As on O's site in bixbyite In2O3 (Ia-3) (charge +2, spin 1/2, about C1 symmetry, nucleus: In with 6 O at 2.10 to 2.24 Å, 3.27 Å from the atom with the most spin) was studied in HSE06 (remark: this charge is never the stable one), where its ¹¹⁵In nuclear quadrupole coupling constant equals 175 MHz, its quadrupolar asymmetry parameter η_Q equals 0.10, its integrated spin magnetization in the atom's Voronoi volume equals 0.001 electrons, its N_s↑ − N_s↓ in the atom's PAW sphere equals 0.001 electrons and its d-orbital spin population in the atom's PAW sphere equals 0.001 electrons.